When CaLa₂Se₆Zr (C2/c) is calculated with r2SCAN+rVV10, the net spin moment is 0.00 μ_B/atom.
We ran r2SCAN+U+rVV10 on BCuO₃ (Pmma) and found that its net spin moment is 0.00 μ_B/atom.
We ran r2SCANh on distorted rutile molybdenum(IV) oxide and found that its net spin moment is 0.00 μ_B/atom.
When PdV₄ (I4/m) is calculated with r2SCAN+rVV10, the net spin moment is 0.00 μ_B/atom.
When CoGaSb2 (Cmce) is calculated with r2SCAN+rVV10, the net spin moment is 0.00 μ_B/atom.
When Hf₅Sc₅Si₆ (Amm2) is calculated with r2SCAN, the net spin moment is 0.00 μ_B/atom.
When Bi₂Hg₃P₄ (P1) is calculated with r2SCAN+rVV10, the net spin moment is 0.00 μ_B/atom.
We ran r2SCAN on MoN₅Sc₃ (P1) and found that its net spin moment is 0.00 μ_B/atom.
When BiO₆OsTi (P1) is calculated with HSE06, the net spin moment is 0.00 μ_B/atom.
When MgV2Se4 (Cm) is calculated with r2SCAN+rVV10, the net spin moment is 0.57 μ_B/atom.
When Ce₃ErEuN₅ (C2/m) is calculated with r2SCAN (remark: 4f moments left out), the net spin moment is 0.85 μ_B/atom.
When CsMgH3 (R-3m) is calculated with r2SCAN, the net spin moment is 0.00 μ_B/atom.
When HfRu₂Se₆ (Pmn2₁) is calculated with r2SCAN+rVV10, the net spin moment is 0.00 μ_B/atom.
We ran r2SCAN+U+rVV10 on CrNbO₅ (Pnma) and found that its net spin moment is 0.14 μ_B/atom.
We ran r2SCAN+rVV10 on PtInS4 (C2/m) and found that its net spin moment is 0.00 μ_B/atom.
When inverse spinel diiron nickel tetraoxide (P4₁22) is calculated with HSE06, the net spin moment is 0.29 μ_B/atom. Experimentally, NiFe2O4 (spinel, Fd-3m) has a saturation moment per atom of 0.329 μB (low temperature).
When C₂CrSr (P6₃/mmc) is calculated with PBEsol, the net spin moment is 0.00 μ_B/atom.
We ran r2SCAN on MoN₄ (P312) (remark: the magnetic order is undecided) and found that its net spin moment is 0.23 μ_B/atom.
We ran r2SCAN+U on Mo₃O₈ (P2₁/c) and found that its net spin moment is 0.00 μ_B/atom.
When FeGaMnTi (F4̄3m) is calculated with r2SCAN+rVV10, the net spin moment is 1.05 μ_B/atom.
We ran r2SCAN on Na4SrLa3Ta2V6O24 (P1) and found that its net spin moment is 0.17 μ_B/atom.
We ran r2SCAN on GeMgN₅Sc₃ (P1̄) and found that its net spin moment is 0.00 μ_B/atom.
We ran r2SCAN on Cu₈Ga₃Ti₅ (Pmmm) (remark: the magnetic order is undecided) and found that its net spin moment is 0.13 μ_B/atom.
We ran r2SCAN+rVV10 on Cu₂P₂Pt (Pca2₁) and found that its net spin moment is 0.00 μ_B/atom.
When Ag₂CF₆MnO₂ (C2/m) is calculated with r2SCAN (remark: the magnetic order is undecided), the net spin moment is 0.25 μ_B/atom.
We ran r2SCAN on Ca2GaPN4 (I-4) and found that its net spin moment is 0.00 μ_B/atom.
When BiO₄Tl (Pmc2₁) is calculated with r2SCAN, the net spin moment is 0.00 μ_B/atom.
We ran r2SCAN+U on Co₅F₃₆RbTi₅ (P1̄) and found that its net spin moment is 0.00 μ_B/atom.
When GeRuTi₄ (P1) is calculated with r2SCAN, the net spin moment is 0.00 μ_B/atom.
We ran r2SCAN+U on F₇FeNi₂ (P1̄) and found that its net spin moment is 0.30 μ_B/atom.
When Al₂O₅Sn (C2/c) is calculated with r2SCAN+rVV10, the net spin moment is 0.00 μ_B/atom.
When TiW2O6 (Pmn21) is calculated with r2SCAN+U, the net spin moment is 0.00 μ_B/atom.